Calculated properties

PET-OMat-S (machine-learned potential) predicts that substitutional Ge on the Si site (Ge_Si) in orthorhombic Cu2HgSiS2Se2 (space group Fmm2) (substituted fraction x = 1/4) has an energy of substitution of 0.6 eV.
HSE06 hybrid DFT gives a (010)-oriented monoclinic Zn5SSe2Te2 surface (space group Cm) (thickness t = 6.1 Å) an average nearest-neighbor distance ⟨d_NN⟩ of 2.413 Å, a slab thickness between the outermost nuclei of 4.700 Å and a minimum nearest-neighbour distance of 2.279 Å.
r2SCAN+D3(BJ) predicts that substitutional Ag on the Zn site (Ag_Zn) in monoclinic Lu2ZnO4 (space group C2/m) (substituted fraction x = 1/4) has a total magnetic moment per cell of 1 μB and a max. atomic spin moment m_s of 0.319 μB.
DFT (PBEsol) predicts that neutral antisite Ta on the Ir sublattice (Ta_Ir) in cubic Ta7Ir (space group Pm-3) (supercell size: 32 atoms, chemical potential limit: Ir-rich) has a formation energy E_f of 2.5 eV.